## BiInTe3 (R3m)
HSE06+D3 results
volume: 32.9 Å³ per atom

## Pd5Ag2S (I4mm)
MS-B86bl results
volume: 15.8 Å³ per atom